Calculated properties

Mg₂Zn₄S₃Se₃ (Pm), Cl_{Se} (site 3 of 3), 1 of 6 replaced | DFT-PBEsol | theoretical widest gap in the density of states around E_F 1.669 eV | theoretical gap between the highest occupied and lowest unoccupied levels 0.000 eV
A15 Nb₃Ir, Pb_{Ir}, 1 of 8 replaced | hybrid DFT (HSE06) | density of states N(E) averaged over approximately E_F ± 0.4 eV 0.623 states/eV per atom
Ba₂ZnAsSb (Cmc2₁) | BLYP+D3(BJ) | theoretical energy band gap 0.15 eV
Sr₂CaAu (Pnma) | HSE12s | theoretical energy band gap 0.00 eV
Rh₂Pd₃ (R-3m) | optB88-vdW | density of states N(E) averaged over approximately E_F ± 0.2 eV 1.754 states/eV per atom
Fr₂GeP₂ (Ibam), V_{P}×, 30 atoms per supercell, pure elements as reference | DFT (r2SCAN) | formation energy E_f 1.80 eV
Pb₄CdS₅ (Immm), (100) face, 4.1 Å thick film | rev-vdW-DF2 (remark: doubtful: it includes the strain energy of another functional's geometry) | surface energy γ 0.36 J/m2
TlCdF₂Br (P4mm), 2D sheet, 3 ML | rev-vdW-DF2 | cleaving energy 1.65 J/m2